DFT results

LAK on r2SCAN geometries run on reduced-density amorphous InGaZnO4 (ρ = 5.53 g cm⁻³), Zn atom (neighbours O at 1.98, 2.03 and 2.09 Å; H at 1.71 Å; nearest metal Zn at 3.02 Å; 1.71 Å from the defect) at an O vacancy holding one H (charge -1; as H on metal; the missing O was bonded to 1 In, 1 Ga and 1 Zn; nearest metals Zn at 1.8 Å, In at 2.4 Å, Ga at 2.8 Å, In at 2.9 Å and Zn at 3.0 Å) (remark: such values missed their lab check; a learned potential made the glass; metals trap two of the electrons, and in HSE06 such forms are almost never as stable as charge +1; includes a lasting rearrangement of the glass) finished: zinc-67 quadrupolar coupling C_Q = 14.6 MHz, EFG asymmetry parameter η = 0.82
LAK on r2SCAN geometries run on In-Ga-O in the amorphous phase (In:Ga at. ratio 2:1), O atom (bonded to 3 Ga; to 1 In and 2 Ga without the defect; 3.14 Å from the defect) at interstitial H (charge -1; as a hydroxyl; nearest metals Ga at 2.4 Å, In at 2.7 Å, In at 2.8 Å, In at 2.8 Å and In at 3.2 Å) (remark: such values missed their lab check; a learned potential made the glass; it may ionize in a larger cell; metals trap two of the electrons, and in HSE06 such forms are almost never as stable as charge +1) finished: ¹⁷O quadrupole coupling C_Q (eQV_zz/h) = 4.95 MHz
RPBE on r2SCAN geometries run on Ti5Si3 [P63/mcm, No. 193], Ti diffusion via vacancies, native-atom diffusion, not impurity diffusion (remark: not checked against measurements; activation energies built on it missed their lab check) finished: migration barrier E_m (∥ [001]) = 2.70 eV, upper limit on the migration energy for diffusion in all three dimensions = 2.85 eV
RPBE//r2SCAN+rVV10 run on H adsorbed on clean Ge(100)-p(2×2) with tilted dimers, 1.6 atoms/nm², removal of one surface atom as GeH(g), A = 1.28 nm² per surface cell (remark: not checked against measurements; an upper bound) finished: energy required for removal at the least strongly held site found, any ligands being taken from the surface = 4.12 eV
rev-vdW-DF2//r2SCAN+rVV10 run on amorphous HfO2 with 6.7 F/nm², reaction Hf(HCOO)* + 3 F* → Hf vacancy + HfF3(HCOO)(g) at a top Hf atom (originally bonded to 5 F and 1 O), A = 1.19 nm² per surface cell (remark: not checked against measurements; one patch of a glass that a learned potential made; the surface is metastable, as it has a lower form) finished: ΔE_des of the etch product = 3.78 eV
transition-state theory on CCSD(T)//PBE0-D3(BJ) run on gas-phase reaction ZnCl(NHiPr) → ZnCl(NH2) + propene (remark: not checked against measurements) finished: log10 k∞ (s⁻¹) at 200 °C = -17.3, log10 k∞ (s⁻¹) at 300 °C = -12.0, log10 k∞ (s⁻¹) at 400 °C = -8.2
r2SCAN + harmonic transition-state theory run on a Ga dangling bond (backed by three N) near the interface of SiO2 on the polar faces of GaN, 0.7 Å into the GaN from interface 1, the Ga face, (0001), of GaN against SiO2, total charge 0, reaction: Ga-H → bare Ga + H on a nearby anion (remark: one path at one site in one model; only H's modes are counted; no tunnelling; not checked against measurements) finished: deuterium kinetic isotope effect (k_H/k_D) on the forward rate constant at 125 °C = 2.2, deuterium kinetic isotope effect (k_H/k_D) on the forward rate constant at 400 °C = 1.7
rev-vdW-DF2 run on Mo(CO) on the (110) surface of molybdenum finished: q_Bader(ads) = -0.94 e, ΔΦ_ads at an area of 1.12 nm² per adsorbate = -0.25 eV, wavenumber of the stiffest harmonic adsorbate mode = 1171 cm⁻¹
HSE06-D3//r2SCAN+rVV10 run on AlMe2Cl adsorbed on InP(100)-(2×2), ending in P dimers with one H each, intact molecule, surface coverage 0.72 nm^-2 (remark: not checked against measurements; at best metastable, as a reacted form is lower in r2SCAN+rVV10) finished: E(adsorbate/surface) − E(surface) − ½E([AlMe2Cl]2) = -0.90 eV
HSE06 ΔSCF on r2SCAN+rVV10 geometries run on clean α-Al2O3(0001), surface Al atom (bonded to 5 O; 1.5 Å below the adsorbate-free surface's top heavy atom) beside intact adsorbed MoF6, surface coverage 0.73 nm⁻² (remark: its lab check passed, but had no case like this; partly dissociated, with a bond stretched by over 18%; its calibration, in a metal, may not carry over; at best metastable, as a reacted form is lower; a bond of the surface opens) finished: Al 2p3/2 XPS peak position on a binding-energy scale zeroed at the adsorbate-free surface's vacuum level and calibrated with one measured line = 78.82 eV
HSE06 ΔSCF on r2SCAN+rVV10 geometries run on β-Si3N4(0001) slab terminated by 6.0 NH2 and 6.0 NH per square nanometer of surface, surface N atom (bonded to 2 H and Si, and to Al of the adsorbate; donating an H bond to N; level with the adsorbate-free surface's top heavy atom; one of 2 alike) beside the adsorbed product of the step N-H* + AlMe2Cl → N-AlMeCl* + CH4, surface coverage 0.67 nm⁻² (remark: its lab check passed, but had no case like this; the product may have lower forms) finished: N 1s XPS peak position on a binding-energy scale zeroed at the adsorbate-free surface's vacuum level and calibrated with one measured line = 402.81 eV, N 1s core-level shift with respect to the substrate line = 2.38 eV
scalar-relativistic ωB97M-V run on an isolated pair of neutral Al and Ni atoms, lowest electronic state found, head-on collision, by centre-of-mass energy (remark: not checked against measurements) finished: r_min at 1000 eV = 0.4468 Å, r_min at 3000 eV = 0.296 Å
DFT (r2SCAN) run on an SnS-type monolayer of SnSe, at -4% biaxial strain, in a form with no polar shift, on the polar form's lattice (remark: not checked against measurements) finished: energy difference ΔE relative to the polar phase = 53.62 meV per 4-atom cell
PBEsol ΔSCF on r2SCAN+rVV10 geometries run on 0.25 ML O(fcc)/Ir(111)-(2×2), C atom (in C3H9Si; bonded to 3 H and Si; one of 3 alike) of reacted SiHMe3 (split into C3H9Si (on O) and H (on O)), surface coverage 0.98 nm⁻² (remark: not checked against measurements; other products may be lower) finished: core-level C 1s binding-energy shift (relative to C bonded to 3 H and Si in gaseous SiHMe3, after adding the adsorbate-free surface's work function) = -0.73 eV
DFT (r2SCAN) run on O-deficient, Be-doped monoclinic ZrO2 (P21/c), 6.25% of cation sites holding Be and 3.12% of O sites empty for charge neutrality, relaxed lattice parameters and positions (zero stress), one Zr30Be2O62 SQS, no configurational averaging (remark: not checked against measurements) finished: energy relative to the polar orthorhombic Pca2_1 phase = -57.1 meV per formula unit
HSE06-D3(BJ)//r2SCAN+rVV10 with a ωB97M-V cluster correction run on Si(100)-(2×1), with one H on each dimer atom, etch step (*Si)2(*SiH)SiF + H2O2(g) → (*Si)2SiF(OH) + *SiH(OH) (H2O2 breaking the Si-Si dimer bond), 1.18 nm² cell (remark: not checked against measurements) finished: adsorption energy before reaction (negative if bound) = -0.28 eV
ωB97M-V//ωB97X-D3(BJ) run on gas-phase dissociative ionization e⁻ + HiPr-amd → (CH3)2CHNHC(CH3)NC(CH3)2 + H⁺ + 2 e⁻, parent molecule: N,N'-diisopropylacetamidine finished: thermodynamic threshold (T = 0 K) = 17.17 eV
r2SCAN on r2SCAN+rVV10 geometries run on bare (0001)-oriented cobalt surface, reacted O2 (split into 2 × O (on Co)), surface coverage 1.19 nm⁻² (remark: other products may be lower) finished: work function after adsorption = 5.33 eV
CCSD(T)//ωB97X-D3(BJ) run on gaseous Ti(NH2)3, name: triamidotitanium (remark: not checked against measurements; a ground state's spin is unsure; more diffuse functions might bind the anion more; the ion is at best metastable) finished: adiabatic EA = -0.06 eV, vertical photodetachment energy of the anion = 0.27 eV
PBE0-D3(BJ)//ωB97X-D3(BJ) run on gas-phase dissociative ionization e⁻ + Hf(OtBu)3 → Hf(OtBu)2 + OtBu⁺ (rearranged) + 2 e⁻ (remark: not checked against measurements) finished: thermodynamic threshold (T = 0 K) = 10.87 eV
DFT (r2SCAN) run on Sn at the Mo(110)/α-quartz SiO2(0001) coincidence interface with O-terminated SiO2, substituting for Mo 0.6 Å from the interface plane, one solute atom per 1.19 nm², matched at 17:6 surface cells, rotated by 4.7°, SiO2 strained by -0.9% and -4.3% (remark: not checked against measurements; an idealized interface, with no sites tried inside the SiO2; the partner has distorted) finished: impurity segregation energy with respect to the substitutional position in bulk Mo (negative = attractive) = -0.30 eV
HSE06 at r2SCAN's lattice run on hafnon (HfSiO4), Si antisite on the Hf site, q = -1, point group C1 finished: interatomic distance d_Si–O from the defect Si, averaged over 3 adjacent O atoms = 1.743 Å
optB88-vdW//rev-vdW-DF2 run on 1,3-cyclohexadiene/Ru(10-11) adsorption system, chd: 1,3-cyclohexadiene (remark: the same calculation in rev-vdW-DF2 missed its lab check; some starts fell apart, so it may be short-lived) finished: E_ads (negative if bound) = -2.50 eV, formation energy ΔE_f with respect to gaseous CH4 and H2 = 4.01 eV
r2SCAN with semicore states run on amorphous oxide with a metal composition of In:Ga:Zn = 2:1:3, O atom (bonded to 2 In, 1 Ga and 1 Zn at 1.85 to 2.43 Å), defect-free, melt-quenched sample 2 (remark: such values missed their lab check; a learned potential made the glass) finished: ¹⁷O quadrupole coupling C_Q (eQV_zz/h) = 2.46 MHz
DD-RSH-CAM run on hexagonal GaN, Rh-on-Ga substitution finished: maximum stable charge state = 2 e, minimum stable charge state = -1 e
DFT (r2SCAN) run on Zn substituting for Co at the Σ11 (113)[1-10] symmetric tilt grain boundary in fluorite CoSi2, most stable site, one solute atom per 0.94 nm² finished: minimum Zn-Si distance from the solute = 2.47 Å, minimum Zn-Co distance from the solute = 2.57 Å, atomic volume of the Zn solute (Voronoi) = 14.7 Å^3
rev-vdW-DF2 run on MoO2Cl2 surface species on tetragonal MoSi2(110) with Mo and Si in the outermost layer (remark: this method missed its lab check) finished: E_ads (negative if bound) = -3.70 eV, energy of formation from Mo(s), HCl(g), H2O(g) and H2(g) = -4.21 eV
optB88-vdW//rev-vdW-DF2 run on the reaction SiFN(CH3)2* → N(CH3)2* + SiF* on Si-terminated PtSi(011) (axes b < a < c) (remark: the same calculation in rev-vdW-DF2 missed its lab check) finished: activation barrier relative to the adsorbed reactant = 0.56 eV
rev-vdW-DF2 run on dissociation of adsorbed N(CH3)2 into CH3NCH2* and H* on Si-terminated NiSi2(111) finished: C-H bond length in the transition state (breaking bond) = 1.82 Å, ν‡ (magnitude of the imaginary frequency, fixed slab) = 484 cm⁻¹, q_ads(TS), net Bader charge = -0.80 e, zero-point energy contribution to the forward activation barrier = -0.15 eV
rev-vdW-DF2 run on otherwise H-covered 4H-SiC(11-20), band of the bend of SiH bonded to three C (6 modes per cell) at the reacting site before the step SiH4(g) → SiH3* + H* (at two bonded surface atoms (bare Si and bare C)), 1.1 nm² cell (remark: less sure, as it couples to atoms that were held) finished: harmonic band position averaged over modes with intensities as weights = 771 cm⁻¹
ωB97X-D3(BJ) run on the gas-phase ligand exchange SiH(N(CH3)2)3 + AlH3 → SiH2(N(CH3)2)2 + AlH2(N(CH3)2) finished: Si–N bond distance (reacting bond, first reactant) = 1.72 Å, Mayer bond order of the first reactant's reacting silicon–nitrogen bond = 1.14, Hirshfeld charge of Si in the first reactant = 0.41 e, length of the reacting Al–H bond in the second reactant = 1.59 Å, Mayer bond order of the second reactant's reacting aluminum–hydrogen bond = 0.95, net atomic charge of Al in the second reactant from Hirshfeld analysis = 0.49 e
hybrid DFT (HSE06) run on Ca-Sn co-doped wurtzite AlN with 8.33% Ca and 8.33% Sn on the cation sites, relaxed lattice parameters and positions (zero stress), one Al40Ca4Sn4N48 SQS, no configurational averaging finished: open-circuit longitudinal sound velocity along the c axis = 9.60 km s⁻¹